Computed values

Calculations on initially bare Rh(111), after adsorbing 16.1 N per nm² (0.75 nm² cell) with r2SCAN+rVV10 (remark: a rebuilt layer, which a real surface needn't reach; from a provisional projection; r2SCAN+rVV10's magnetism here may be an artefact) yield a mean N-Rh ICOHP (added N bonded to 4 Rh, with at least one of those over 0.6 Å above it) of -4.15 eV and a mean N-Rh bond order ICOBI (added N bonded to 4 Rh, with at least one of those over 0.6 Å above it) of 0.56.

Calculations on the reaction Ir(Me-amd)(CO)2* → Ir(Me-amd)(CO)* + CO* on Ir(111) precovered with 11.2 Al per nm² (1.61 nm² cell, Me-amd: N,N'-dimethylacetamidinate) with harmonic transition-state theory on RPBE//rev-vdW-DF2 (remark: the barrier may be far too high, as the path may not begin at the reactant's lowest pose; the surface itself rearranges; the search may have missed a lower arrangement of the layer; may be too fast, as any rise to the separated fragments isn't counted) yield a log10 of the reaction probability per collision from the gas (300 °C) of -4.3.

With rev-vdW-DF2//r2SCAN+rVV10, we obtain for the etch step *WO + *F → WOF(g) (the W is an adatom, and takes F from the terrace) on W(110) with a terrace F density of 0.9 per nm² (1.13 nm² cell) (remark: not checked against measurements; the open-shell product is less sure) a desorption energy of the gaseous product (from its lowest adsorbed form found) of 6.35 eV.

Calculations on a B–Au defect pair (B(Si)–Au(Si)) in Si (in its lowest form at each charge) with DD-r2SCAN (remark: the spin is unsure) yield a relaxation volume (charge 0) of -15.5 Å³, a slope of the formation energy with tensile biaxial strain in the (001) plane (charge 0, minimum over orientations) of 44 meV/%, a slope of the formation energy with tensile biaxial strain in the (001) plane (charge 0, maximum over orientations) of 277 meV/%, a slope of the formation energy with tensile strain under uniaxial stress along [110] (charge 0, minimum over orientations) of -10 meV/% and a slope of the formation energy with tensile strain under uniaxial stress along [110] (charge 0, maximum over orientations) of 139 meV/%.

Calculations on an antipolar o-ZrO2 (211) film (Pbca, freestanding, 5 cation layers thick) (indexed on a 10.1 × 5.3 × 5.1 Å cell, with 3 HF taken up on each face per 91 Å² cell) with LDA on r2SCAN+rVV10 geometries (remark: not checked against measurements; sensitive to the arrangement of H) yield a magnitude of the difference between its faces' vacuum levels of 0.00 eV.

With r²SCAN, we obtain for an In atom (bonded to 6 O; 3.77 Å from the defect) at an O vacancy holding one H (charge +1; as H on metal; the missing O was bonded to 1 In and 2 Ga; nearest metals Ga at 1.9 Å, Ga at 2.1 Å, In at 2.2 Å, Ga at 3.6 Å and Ga at 3.6 Å) in a-InGaO (In:Ga = 1:5) (remark: such values missed their lab check, which had only other elements; a learned potential made the glass) a quadrupole coupling C_Q of ¹¹⁵In of 340 MHz and a field-gradient asymmetry η of 0.55.

Calculations on a Hf atom (bonded to 6 O at 1.86 to 2.57 Å; 2.5 Å from the defect's centre; 2.2 Å into the amorphous HfO2 from the SiO2/HfO2 interface nearest the channel's lower face) at interstitial H (charge +1; 1.2 Å into the amorphous HfO2 from the SiO2/HfO2 interface nearest the channel's lower face) in a stack of HfO2/SiO2 gate stack on Si(110) with PBEsol ΔSCF on HSE06 geometries (remark: atoms' shifts narrowly missed their lab check; one small model of the interface; a final state kept from drawing electrons into an empty level; the frozen core made Hf's shifts 21% too large in test molecules) yield a core-level Hf 4f binding-energy shift (relative to the mean line inside the amorphous HfO2 without the defect) of 0.13 eV, an initial-state part of the Hf 4f shift (relative to the mean line inside the amorphous HfO2 without the defect) of 0.05 eV and a final-state (screening) part of the Hf 4f shift (relative to the mean line inside the amorphous HfO2 without the defect) of 0.08 eV.

Calculations on the first-order saddle point on the gas-phase protolysis pathway from WO(OH)2Cl2 + H2O to WO(OH)3Cl + HCl (singlet path) with ωB97X-D3(BJ) yield a W-Cl distance (breaking bond) of 2.97 Å, a W-Cl Mayer bond order (breaking bond) of 0.31, a H-O distance (breaking bond) of 1.39 Å, a H-O Mayer bond order (breaking bond) of 0.28, a W-O distance (forming bond) of 2.02 Å and a W-O Mayer bond order (forming bond) of 0.77.

With RPBE on rescaled r2SCAN geometries, we obtain for the V_P–N complex in MoP in P-6m2, hexagonal (N next to 6 Mo) (remark: not checked against measurements) a binding energy of interstitial N to the vacancy (positive if they attract, without zero-point energy) of 3.23 eV and a binding energy of interstitial N to the vacancy (positive if they attract, with zero-point energy from r2SCAN) of 3.30 eV.

With r²SCAN, we obtain for Zr diffusion along the Σ9 (221)[1-10] symmetric tilt grain boundary in fcc Cu (remark: this method missed its lab check) a segregation energy from its most stable site in bulk Cu (negative if bound) of -0.95 eV.

Calculations on an O atom (neighbours Ga at 1.93 Å (which has 4 O), Ga at 2.00 Å (5 O), In at 2.17 Å (5 O), In at 2.46 Å (5 O)) in amorphous indium gallium zinc oxide with an atomic ratio of In:Ga:Zn = 3:2:1 (defect-free, quenched sample 8, 1 eV broadening, energy scale calibrated to ZnO's measured peak) with r2SCAN with a full core hole (remark: such values missed their lab check; a learned potential made the glass) yield an onset of the O K-edge absorption (where the cross-section reaches 0.25 Mb) of 532.65 eV, a centroid of the O K-edge absorption (over 528 to 548 eV) of 538.22 eV, a peak energy of the O K-edge absorption (1st of 3 peaks) of 534.5 eV, a peak energy of the O K-edge absorption (2nd of 3 peaks) of 537.7 eV and a peak energy of the O K-edge absorption (3rd of 3 peaks) of 546.8 eV.

With PBEsol, we obtain for the band of the O-H stretch of OH bonded to Si and Sn (one mode per cell) at the reacting site before the step Sn-O-H* + HfCl4 → Sn-O-HfCl3* + HCl (earlier: SnCl4 binds at O-H and loses Cl as HCl, then H2O replaces the grafted group's Cl with OH, releasing HCl (three times)) on α-cristobalite SiO2(101) surface with 4.9 single silanol groups per nm² (1.6 nm² cell) (remark: not checked against measurements; rough, from few k-points) an infrared intensity (per cell, summed over both in-plane directions) of 160 km/mol.

With PBE0-D3(BJ)/SMD//B3LYP-D4, we obtain for the aqueous cleavage of the Ge-Ge bond of GeH2(GeH3)-GeH3 (a cluster model of germanium) by OH⁻ (2 further explicit waters, etchant at 1 mol/L, direct path with no adduct) (remark: this method missed its lab check; the change with temperature is unreliable; ωB97M-V's barriers for Ge and SiGe are far above those from measured etch rates) a log10 of the Eyring rate per bond in s⁻¹ (80 °C, 1 mol/L of etchant) of -2.2.

With r2SCAN on r2SCAN+rVV10 geometries, we obtain for a Ta atom (in C16H40N4Ta; bonded to 4 N, and to O of the surface) of reacted Ta(NtBu)(NEt2)3 (turned into C16H40N4Ta (with H from the slab, on O)) on monoclinic HfO2(-111) hydroxylated to 2.3 bridged and 2.3 terminal OH groups/nm² (coverage 0.57 per nm²) (remark: other products may be lower) a Bader charge of Ta (ground state) of 2.47 e, a Bader charge of Ta (with the core hole, counting its charge) of 2.24 e and an adsorbate's gain of Bader electrons with the core hole (which overstates the charge transfer) of 0.16.

With r²SCAN, we obtain for Ti migration by the interstitial mechanism in HfSiO4 in I41/amd (path: the lowest for long-range travel along one line, charge +4) (remark: depends on the cell's size; a rival form or path lies close; not checked against measurements) a migration barrier at a hydrostatic volume change of -1.5% of 1.129 eV, a migration barrier at a hydrostatic volume change of +1.5% of 1.113 eV, a migration barrier at -2% biaxial strain in the (001) plane of 1.286 eV, a migration barrier at +2% biaxial strain in the (001) plane of 0.980 eV, a migration barrier at -1% strain under uniaxial stress along [100] in the most favourable orientation of 1.128 eV and a migration barrier at +1% strain under uniaxial stress along [100] in the most favourable orientation of 1.064 eV.

Calculations on one CO molecule in vitreous TiSi2O6 with r2SCAN+rVV10 (remark: not checked against measurements; a learned potential made the glass) yield a barrier to permeation (highest point of the easiest path through the glass, relative to the free gas, median over 5 cells) of 0.92 eV and a barrier to permeation with zero-point energy (highest point of the easiest path through the glass, relative to the free gas, median over 5 cells) of 0.98 eV.

With ωB97M-V/SMD//B3LYP-D4 with no outer waters, we obtain for aqueous [MoOCl2(OH)3]²⁻ (distorted octahedral, doublet) a Wiberg bond order from Mo to Cl of 0.39, a Wiberg bond order from Mo to oxo of 1.74, a lowest Wiberg bond order from Mo to hydroxide of 0.59 and a highest Wiberg bond order from Mo to hydroxide of 0.68.

Calculations on Cd on Al's site in wurtzite AlN in P63mc (charge +1, spin 1, about C1 symmetry, nucleus: Al with 4 N at 1.87 to 1.89 Å, 1.89 Å from the atom with the most spin, the higher in isotropic coupling's size of 2 such) with HSE06 (remark: the isotropic part lacks core polarization) yield a principal ²⁷Al hyperfine value (smallest in size) of -13.2 MHz, a principal ²⁷Al hyperfine value (middle in size) of -15.1 MHz and a principal ²⁷Al hyperfine value (largest in size) of -15.4 MHz.

With r2SCAN+rVV10, we obtain for the initially bare rutile SnO2(110) surface at HF coverage of 2.3 nm⁻² (1.29 nm² cell) (remark: sensitive to the slab's thickness) a mean Bader charge before the modification (surface O bonded to 1 H of the added atoms) of -1.22 e, a mean Bader charge after the modification (surface O bonded to 1 H of the added atoms) of -1.26 e, a mean length of the intact back bonds to Sn before the modification (surface O bonded to 1 H of the added atoms) of 1.978 Å and a mean length of the intact back bonds to Sn after the modification (surface O bonded to 1 H of the added atoms) of 2.104 Å.

Calculations on a surface In atom (bonded to 3 P, and to Cl of the adsorbate; 0.5 Å below the adsorbate-free surface's top heavy atom) beside intact adsorbed SiMe3Cl on bare InP (110) substrate (coverage 0.68 per nm²) with r2SCAN ΔSCF on r2SCAN+rVV10 geometries (remark: its lab check passed, but had no case like this) yield a core-level In 3d5/2 binding-energy shift (relative to the substrate's own line) of 0.25 eV, an initial-state part of the In 3d5/2 shift (relative to the substrate's own line) of 0.06 eV and a final-state (screening) part of the In 3d5/2 shift (relative to the substrate's own line) of 0.19 eV.

Calculations on Re replacing Y in trigonal YOF with DD-RSH-CAM (remark: a charge may not be stable) yield a zero phonon line (hole capture at charge +1) of 4.79 eV, a relaxation energy (hole capture at charge +1) of 2.08 eV, a mean phonon energy (hole capture at charge +1) of 66 meV, a lower bound on the Huang Rhys factor (hole capture at charge +1) of 31.4, a classical barrier to nonradiative capture (hole capture at charge +1) of 0.88 eV and an emission peak if radiative (hole capture at charge +1) of 2.71 eV.

With RPBE on r2SCAN geometries, we obtain for dissolved Zn in Nb in Im-3m (remark: the same calculation in r2SCAN missed its lab check) an equilibrium activation energy of diffusion as an interstitial, from its most stable site of 3.09 eV.

Calculations on the band of the O-H stretch of OH bonded to Ga and In (one mode per cell) at the reacting site after the step O-H* + O-SiH2(NEt2)* → (O)2SiH2* + HNEt2 (earlier: SiH2(NEt2)2 binds at O-H and loses NEt2 as HNEt2) on amorphous InGaZnO4 with 6.9 OH per nm² (1.2 nm² cell) with PBEsol (remark: not checked against measurements; one small patch, and a learned potential made the glass; the product may have lower forms; rough, from few k-points) yield an infrared intensity (per cell, summed over both in-plane directions) of 45 km/mol.

Calculations on vanadium (V, which isn't a vacancy) on Al's site in In3AlAs4 in P-43m (an ordered alloy) with DD-RSH-CAM yield a distance from the V atom to its nearest neighbour, As (charge 0) of 2.51 Å, a displacement of the V atom from the lattice site (charge 0) of 0.01 Å, a distance from the V atom to its nearest neighbour, As (charge -1) of 2.55 Å and a displacement of the V atom from the lattice site (charge -1) of 0.16 Å.